Within r²SCAN+rVV10, MoCl5 adsorbed on a full inhibitor layer of FC6H4NH2 (bound by FC6H4NH2 + OH* → C6H5NF* + H2O; 3.6 per nm²) on amorphous Al2O3 with 7.2×10¹⁴ OH/cm² (simulation cell cross-section 1.11 nm²) (remark: not checked against measurements; one patch of a glass that a learned potential made; the adsorbed precursor is ionized, so this holds only at about one per cell; the slab has a lower form) is found to have a molecular adsorption energy (negative if bound) of -1.19 eV. The reaction O-H* + Ru(EtCp)2 → O-Ru(EtCp)* + EtCpH (Ru(EtCp)2 = bis(ethylcyclopentadienyl)ruthenium) at a full inhibitor layer of acetylacetone (enol) (bound by Hacac → C5H7O2* + H*; 0.7 per nm²) on amorphous SiO2 with 4.1×10¹⁴ OH/cm² (A = 1.45 nm², P = 10 Pa) was studied in transition-state theory on ωB97M-V//r²SCAN+rVV10 (remark: not checked against measurements; one patch of a glass that a learned potential made; the slab has a lower form; with estimated vibrations), where its log10 of the rate constant of desorption of the gaseous product in s⁻¹ (250 °C) equals 2.4 and its log10 of the reaction probability per collision (250 °C) equals -19.3. Within transition-state theory on r²SCAN+rVV10, the reaction [C6H17N2Si]* + CoCp2 → C5H5* + [C6H17N2Si]Co(C5H5)* (CoCp2 = bis(cyclopentadienyl)cobalt) at a full inhibitor layer of bis(dimethylamino)dimethylsilane (bound by SiMe2(NMe2)2 → SiC6H17N2* + ½ H2; 1.9 per nm²) on bare Ru(0001) (1.57 nm² cell, gas at 10 Pa) (remark: not checked against measurements; from a constrained structure, not a true saddle; with estimated vibrations) is found to have a log10 of the prefactor of the reaction from the adsorbed state in s⁻¹ (250 °C) of 11.7 and a log10 of the rate constant of the reaction from the adsorbed state in s⁻¹ (250 °C) of -9.5. SiH3(NSi2H6) adsorbed on a full inhibitor layer of butanethiol (bound by BuSH → C4H9S* + ½ H2; 5.6 per nm²), less one molecule per cell, on bare TiN(100) surface (A = 1.78 nm², P = 10 Pa) was studied in transition-state theory on rev-vdW-DF2//r²SCAN+rVV10 (remark: not checked against measurements; its electronic state is in doubt; the reference layer relaxed to a lower form; with estimated vibrations), where its log10 of the equilibrium fractional coverage by the intact molecule, ignoring reactions (250 °C) equals -9.2. Within transition-state theory on ωB97M-V//r²SCAN+rVV10, the reaction O-H* + Hf(NMe2)4 → O-Hf(NMe2)3* + HNMe2 (Hf(NMe2)4 = tetrakis(dimethylamido)hafnium) at a full inhibitor layer of hexanethiol (bound by HexSH + OH* → C6H13S* + H2O; 4.2 per nm²), less one molecule per cell, on amorphous HfO2 with 6.7×10¹⁴ OH/cm² (A = 1.19 nm², P = 10 Pa) (remark: not checked against measurements; from a constrained structure, not a true saddle; one patch of a glass that a learned potential made; the top may be a constrained point on the way into the layer; with estimated vibrations) is found to have a log10 of the rate constant of the reaction from the adsorbed state in s⁻¹ (250 °C) of -5.1. HfCl4 adsorbed on a full inhibitor layer of aniline (bound by aniline → C6H6N* + ½ H2; 2.7 per nm²), less one molecule per cell, on bare W(110) (1.48 nm² cell) was studied in transition-state theory on r²SCAN+rVV10 (remark: not checked against measurements; with estimated vibrations), where its Arrhenius activation energy of molecular desorption (250 °C) equals 2.62 eV, its log10 of the prefactor of molecular desorption in s⁻¹ (250 °C) equals 18.3, its log10 of the rate constant of molecular desorption in s⁻¹ (150 °C) equals -12.9, its log10 of the rate constant of molecular desorption in s⁻¹ (250 °C) equals -6.9 and its log10 of the rate constant of molecular desorption in s⁻¹ (350 °C) equals -2.9. Within r²SCAN+rVV10, the reaction C12H28NSi* → CH2* + C11H26NSi* at a full inhibitor layer of (dimethylamino)dimethyl(octyl)silane (bound by SiMe2(nOct)(NMe2) → SiC12H28N* + ½ H2; 1.3 per nm²) on clean Cu(111) (simulation cell cross-section 1.48 nm²) (remark: this method missed its lab check on layers' densities and losses; counts from a higher form of the layer; the products may lie far above their lowest places) is found to have a reaction energy (to the adsorbed products) of 1.46 eV. Within optB88-vdW//r²SCAN+rVV10, bis(cyclopentadienyl)cobalt adsorbed on clean Mo(110) (simulation cell cross-section 1.12 nm²) (remark: not checked against measurements; crowded by its periodic images; the adsorbed molecule has a nearly broken bond) is found to have a molecular adsorption energy (negative if bound) of -4.03 eV.